Compound & Symmetry & Case & Functional & Remark & Result \\
\hline
Ti2NbRu3 & P4/mmm, #123 & - & SevenNet-l3i5 (machine-learned potential) & - & Hill-averaged shear modulus GH 37.75 GPa; Young's modulus (Voigt–Reuss–Hill average) 107.6 GPa; C11 299.2 GPa; C12 200.1 GPa; C13 213.6 GPa; C33 311.7 GPa \\
RhNi4 & I4/mmm, #139 & (110) surface, 7.2 Å thin film & HSE06 & doubtful: the run may have ended in a false, metastable or unconverged electronic or spin state & net spin moment 0.91 Bohr magnetons per atom \\
Pb5S2Se3 & Immm, #71 & - & PBEsol & - & Hill-averaged shear modulus GH 30.90 GPa; Young's modulus (Voigt–Reuss–Hill average) 78.32 GPa; Poisson's ratio (Voigt–Reuss–Hill average) 0.267; polycrystalline longitudinal sound velocity 3.461 km/s; transverse acoustic velocity vT in polycrystalline form 1.950 km/s \\
Hf4TeSe3H4I4 & R3m, #160 & - & r2SCAN+D3(BJ) & - & orientationally averaged effective hole mass (harmonic average) 0.722 mₑ; energy of mixing ΔE_mix (reference states: HfTeHI and HfSeHI, both in space group R3m) 2.651 meV atom⁻¹ \\
Ni2AuZn & P4/mmm & - & AM05 & - & DOS within ~0.4 eV of EF 1.077 states/eV per atom; spin polarization near the Fermi level -25.88 %; highest spin moment of any atom 0.242 μB \\
W2TiMoS8 & Pmm2, #25 & neutral H in an interstitial position, vs. pure elements, 24 atoms/cell & r2SCAN+SOC & doubtful: it includes the strain energy of another functional's geometry & energy of formation -0.03 eV \\
Ag2Cu3F8 & C2/m & (110) surface, 15.3 Å film & r2SCAN+rVV10 & - & highest spin moment of any atom 0.774 μB \\
Pt3Pd & P63/mmc & - & r2SCAN+D3(BJ)-ATM & - & average volume per atom 15.2 Å^3/atom \\